With r²SCAN, we obtain for KMgSb (P4/nmm) an ε_inf of 6.56, a lowest zone-center optical phonon frequency of 80 cm^-1, a highest zone-centre vibrational frequency including the LO shift of 272 cm^-1 and an inverse effective dielectric constant (1/ε∞ − 1/ε_0) of 0.0618.
Calculations on Tl4(I2)(IO3)2I2 (P-1) with the Bethe-Salpeter equation (on r2SCAN's bands) yield a BSE-calculated electron–hole binding energy of the lowest-lying spin-singlet exciton of 0.878 eV, a splitting between the lowest singlet and the first non-dark singlet of 593 meV and an exciton singlet–triplet splitting of 507.1 meV.
Calculations on Rb2(NO2)Br (Amm2) with r2SCAN+rVV10 yield a calculated density of 3.58 g/cm³, a decomposition energy ΔEd (compound minus competing phases) of 12 meV per atom and an atomisation energy per atom of 3.61 eV atom⁻¹.
With r2SCAN+rVV10, we obtain for BaCd2 (Fd-3m) a calculated E_gap of 0.00 eV.
Calculations on NbIrSi (Pnma) with r2SCAN, from the Fermi surface yield an average plasma frequency of 1.85 eV.
With HSE, we obtain for MgSeS (P213) a calculated minimum direct band gap of 3.22 eV.
Calculations on CaMgSn (Pnma) with r²SCAN yield an enthalpy of formation of -0.65 eV atom⁻¹.
With r2SCAN+rVV10, we obtain for Ba3SnSi2O9 (C2/c) an average volume per atom of 17.8 Å3/atom.
Calculations on W2O5Cl2 (C2/m) with r2SCAN+D4 yield a calculated E_gap of 2.41 eV.
Calculations on Ba2HgBr6 (R-3) with an independent-particle absorption spectrum (r2SCAN, shifted to HSE06's gap) yield a photon energy at which the absorption coefficient reaches 1 μm⁻¹ of 3.51 eV, a high-frequency dielectric constant ε∞ in the independent-particle approximation of 3.80, an Abbe coefficient of 18.4, a polarization anisotropy of the absorption onset of 0.34 eV and a calculated blueshift of the optical absorption onset from the electronic band gap of 0.37 eV.
With r2SCAN+D4, we obtain for AgHgNO3 (Cm) an enthalpy of formation of -0.24 eV atom⁻¹.
With r²SCAN, we obtain for Li3PdAl (R3m) an enthalpy of formation of -0.39 eV atom⁻¹.